1. alpha-quartz SiO2 (space group P3221), P on O's site, charge -1, C1 symmetry: DFT-r2SCAN mean P–Si distance (defect P to 2 Si neighbours) 2.091 angstrom, net integrated spin magnetization 0 μB